Simulation summary

| Compound | Symmetry | Functional | E_f [eV atom⁻¹] |
|---|---|---|---|
| orthorhombic NaGaH2 | Pnma | r2SCAN | -0.21 |
| tetragonal KTcO2F | P4/mmm | r2SCAN | -2.01 |
| rhombohedral Cs3TeI | R-3 | PBE | -1.20 |
| URhIn4Ga | P4/mmm | r2SCAN | -0.41 |